Simulation summary

## Cl$_2$F$_2$PdRb$_2$ (space group Pmm2, No. 25)
TM results
volume: 24.8 Å³ per atom

## Ga$_2$O$_3$ (gallium sesquioxide) (space group R3m, No. 160)
r²SCAN results
calculated band gap: 2.70 eV
observed: Ga2O3 (β): band gap = 4.6 eV (bulk sample, REELS)

## L12 Pd$_3$Ti, +1.5% biaxial strain parallel to (111), zero out-of-plane strain
r²SCAN results
mean distance to the nearest neighbour: 2.766 Å
shortest distance from Pd to its first shell of neighbours: 2.766 Å
longest distance from Pd to its first shell of neighbours: 2.794 Å

## B$_4$Nb$_3$Ti (space group Cm, No. 8)
PET-OMat-S (machine-learned potential) results
remark: without LO-TO splitting
top optical phonon: 642 cm⁻¹